Computed values

H* + SiCH3* → Si* + CH4* on Ni(111); rev-vdW-DF2; C-Si distance in the transition state (breaking bond): 2.19 Å; C-H distance in the transition state (forming bond): 1.44 Å; magnitude of the transition state's imaginary frequency (rigid slab): 1208 cm-1; net Bader charge on the adsorbate in the transition state: 0.57 e; zero-point correction to the forward barrier: -0.07 eV
vapor-phase SiF3(NH2) splitting into neutral SiF3 and NH2 fragments; r2SCAN-D4//ωB97X-D3(BJ) (remark: not checked against measurements); bond dissociation energy at 0 K: 4.80 eV